an independent-particle absorption spectrum (r2SCAN+D4, shifted to HSE06's gap) gives orthorhombic W₂O₅Cl₂ (space group Cmm2) (remark: by direct transitions alone, 0.06 eV above the indirect gap) a photon energy at which absorption reaches 1 per μm of 2.67 eV.
r2SCAN with independent particles and r2SCAN+D4's gap, where absorption reaches 1 per μm predicts that TeSe2 (space group C2) (gap: own, wavelength: 589, thickness: 500) (remark: by direct transitions alone, 0.10 eV above the indirect gap) has a photon energy at which absorption reaches 1 per μm of 0.95 eV.
r2SCAN with independent particles and HSE06's gap, where absorption reaches 1 per μm predicts that KCuHfS3 (space group Cmcm) (gap: HSE06, wavelength: 589, thickness: 500) (remark: by direct transitions alone, 0.07 eV above the indirect gap) has a photon energy at which absorption reaches 1 per μm of 1.71 eV.
r2SCAN with independent particles and HSE06's gap, where absorption reaches 1 per μm predicts that rhombohedral ordered Ga₀.₅Al₀.₅P (space group R3m) (remark: by direct transitions alone, 0.57 eV above the indirect gap) has a photon energy at which absorption reaches 1 per μm of 2.82 eV.
r2SCAN+rVV10 with independent particles and r2SCAN+rVV10's gap, where absorption reaches 1 per μm gives γ-indium(II) selenide a photon energy at which absorption reaches 1 per μm of 1.03 eV.
r2SCAN+rVV10 with independent particles and HSE06's gap, where absorption reaches 1 per μm predicts that K3BAs2 (space group C2/c) (remark: by direct transitions alone, 0.52 eV above the indirect gap) has a photon energy at which absorption reaches 1 per μm of 2.63 eV.
r2SCAN with independent particles and HSE06's gap, where absorption reaches 1 per μm gives CaMg2Sb2 (space group P-3m1) (remark: by direct transitions alone, 1.12 eV above the indirect gap) a photon energy at which absorption reaches 1 per μm of 2.47 eV.
r2SCAN+rVV10 with independent particles and r2SCAN+rVV10's gap, where absorption reaches 1 per μm predicts that rhombohedral Na₄CaP₂ (space group R3̄m) (remark: by direct transitions alone, 0.13 eV above the indirect gap) has a photon energy at which absorption reaches 1 per μm of 1.62 eV.
r2SCAN with independent particles and HSE06's gap, where absorption reaches 1 per μm gives NASICON-type NaTi₂(AsO₄)₃ (remark: 0.38 eV above the gap) a photon energy at which absorption reaches 1 per μm of 4.70 eV.
r2SCAN with independent particles and HSE06's gap, where absorption reaches 1 per μm gives orthorhombic perovskite cadmium titanium oxide (space group Pnma) a photon energy at which absorption reaches 1 per μm of 3.94 eV.
r2SCAN with independent particles and G0W0's gap, where absorption reaches 1 per μm predicts that orthorhombic LiB₆C (space group Amm2) (gap: G0W0, wavelength: 1550, thickness: 500) (remark: by direct transitions alone, 0.98 eV above the indirect gap) has a photon energy at which absorption reaches 1 per μm of 3.39 eV.
r2SCAN with independent particles and HSE06's gap, where absorption reaches 1 per μm predicts that orthorhombic CsNb₂HO₅ (space group Pna2₁) (gap: HSE06, wavelength: 589, thickness: 500) has a photon energy at which absorption reaches 1 per μm of 3.77 eV.
r2SCAN with independent particles and HSE06's gap, where absorption reaches 1 per μm predicts that Zn6Ge3Se5S7 (space group Cm) has a photon energy at which absorption reaches 1 per μm of 3.17 eV.
r2SCAN with independent particles and G0W0's gap, where absorption reaches 1 per μm predicts that hexagonal ordered GeTe₀.₅Se₀.₅ (space group P6₃mc) (remark: by direct transitions alone, 0.58 eV above the indirect gap) has a photon energy at which absorption reaches 1 per μm of 0.98 eV.
r2SCAN with independent particles and HSE06's gap, where absorption reaches 1 per μm predicts that In3AsSe3 (space group Amm2) (gap: HSE06, wavelength: 589, thickness: 500) has a photon energy at which absorption reaches 1 per μm of 1.62 eV.
r2SCAN+rVV10 with independent particles and HSE06's gap, where absorption reaches 1 per μm gives monoclinic Ba₂ZnO₂I₂ (space group C2/m) (gap: HSE06, wavelength: 589, thickness: 500) (remark: by direct transitions alone, 0.08 eV above the indirect gap) a photon energy at which absorption reaches 1 per μm of 4.92 eV.
r2SCAN+rVV10 with independent particles and G0W0's gap, where absorption reaches 1 per μm predicts that monoclinic InHfCl₄F (space group C2/m) (remark: by direct transitions alone, 0.44 eV above the indirect gap) has a photon energy at which absorption reaches 1 per μm of 5.28 eV.
r2SCAN+rVV10 with independent particles and HSE06's gap, where absorption reaches 1 per μm gives GaO (space group P63/mmc) (remark: by direct transitions alone, 0.21 eV above the indirect gap) a photon energy at which absorption reaches 1 per μm of 2.39 eV.
r2SCAN with independent particles and HSE06's gap, where absorption reaches 1 per μm predicts that Cs2CuAs (space group Cmcm) (gap: HSE06, wavelength: 589, thickness: 500) (remark: by direct transitions alone, 0.09 eV above the indirect gap) has a photon energy at which absorption reaches 1 per μm of 1.81 eV.
an independent-particle absorption spectrum (r2SCAN, shifted to HSE06's gap) gives 2H-molybdenum(IV) sulfide (space group P6₃/mmc) (remark: by direct transitions alone, 0.76 eV above the indirect gap) a photon energy at which absorption reaches 1 per μm of 2.18 eV.
r2SCAN+rVV10 with independent particles and HSE06's gap, where absorption reaches 1 per μm gives cubic vacancy-ordered double perovskite rubidium hexaiodostannate(IV) a photon energy at which absorption reaches 1 per μm of 1.27 eV.
r2SCAN+rVV10 with independent particles and HSE06's gap, where absorption reaches 1 per μm predicts that triclinic SnI₃Cl₃ (space group P1̄) (remark: by direct transitions alone, 0.21 eV above the indirect gap) has a photon energy at which absorption reaches 1 per μm of 2.41 eV.
r2SCAN+rVV10 with independent particles and HSE06's gap, where absorption reaches 1 per μm gives tetragonal BaCu₂O₂ (space group I4₁/amd) a photon energy at which absorption reaches 1 per μm of 2.77 eV.
r2SCAN+rVV10 with independent particles and HSE06's gap, where absorption reaches 1 per μm predicts that rhombohedral potassium metaborate (space group R3̄c) (gap: HSE06, wavelength: 589, thickness: 500) (remark: 0.74 eV above the gap) has a photon energy at which absorption reaches 1 per μm of 6.86 eV.
r2SCAN+rVV10 with independent particles and HSE06's gap, where absorption reaches 1 per μm predicts that monoclinic stannous tungstate (space group C2/c) (remark: by direct transitions alone, 0.12 eV above the indirect gap) has a photon energy at which absorption reaches 1 per μm of 3.24 eV.
r2SCAN+rVV10 with independent particles and HSE06's gap, where absorption reaches 1 per μm predicts that tetragonal InSn₂Cl₅ (space group I4/mcm) has a photon energy at which absorption reaches 1 per μm of 3.65 eV.
r2SCAN with independent particles and r2SCAN's gap, where absorption reaches 1 per μm gives trigonal BaAlSiH (space group P3m1) (remark: by direct transitions alone, 0.43 eV above the indirect gap) a photon energy at which absorption reaches 1 per μm of 1.39 eV.
r2SCAN+rVV10 with independent particles and HSE06's gap, where absorption reaches 1 per μm predicts that cubic Cs₂ScInBr₆ (space group Fm3̄m) has a photon energy at which absorption reaches 1 per μm of 3.16 eV.
r2SCAN+rVV10 with independent particles and HSE06's gap, where absorption reaches 1 per μm gives chalcopyrite silver aluminium telluride a photon energy at which absorption reaches 1 per μm of 2.30 eV.
an independent-particle absorption spectrum (r2SCAN+D4, shifted to HSE06's gap) predicts that monoclinic niobium oxydibromide (space group C2) (remark: by direct transitions alone, 0.31 eV above the indirect gap) has a photon energy at which absorption reaches 1 per μm of 2.12 eV.
an independent-particle absorption spectrum (r2SCAN, shifted to HSE06's gap) gives trigonal InSiTe₃ (space group P3̄1m) (remark: by direct transitions alone, 0.65 eV above the indirect gap) a photon energy at which absorption reaches 1 per μm of 1.46 eV.
r2SCAN+rVV10 with independent particles and r2SCAN+rVV10's gap, where absorption reaches 1 per μm predicts that orthorhombic caesium germanium bromide (space group Amm2) has a photon energy at which absorption reaches 1 per μm of 1.10 eV.